Simulation summary

* TiNiAl4 [F222, no. 22]: r²SCAN+rVV10 ΔHf -0.24 eV atom⁻¹
* Mn3Ni2IrSi6 [C2/m, no. 12]: AM05 (remark: doubtful: it includes the strain energy of another functional's geometry) ΔHf -0.55 eV atom⁻¹
* VPSiO [Pmc21, no. 26]: vdW-DF2 (remark: not the ground state; doubtful: it includes the strain energy of another functional's geometry) ΔHf -0.66 eV atom⁻¹
* V2Mn3CoSi2 [R3m, no. 160]: r²SCAN ΔHf -0.44 eV atom⁻¹